Computed values

At the r2SCAN level, Ta2SrAs2O9 (space group R-3m) shows a volume of 15.0 Å³/atom.
At the r²SCAN+rVV10 level, Hg8Cd15SnSe8S16 (space group P1) shows a net moment of 0.00 μB/atom.
According to r2SCAN, V4HfLu3O12 (space group P2_1/m) has an energy of formation of -3.23 eV/atom.
At the r2SCAN level, the (11-1) facet of VAuO4 (space group C2/c) shows a surface energy of 0.42 J/m2.